First-principles data

HSE06 predicts that an As atom (bonded to 1 Al at 2.43 Å and 3 Ga at 2.45 to 2.46 Å; 4.0 Å from the defect's centre; 4.9 Å into the Al0.25Ga0.75As from the interface) at Ga on As's site (charge 0; spin moment 2 μB; 4.9 Å into the Al0.25Ga0.75As from the interface) in a stack of pseudomorphic Al0.25Ga0.75As on GaAs(001) (remark: one small model of the interface; the alloy is an ordered stand-in) has an arsenic partial atomic charge (IAO scheme, ground state) of -0.13 e.